{"formula": "S2I2", "sg": "C2", "xc": "DFT-r2SCAN", "mass density [g/cc]": 3.16, "E_coh [eV/atom]": 2.02}